According to r²SCAN+rVV10, monoclinic ScTeCl (C2/m, No. 12) (remark: or more) has a hole mass in the heaviest direction of 50 mₑ.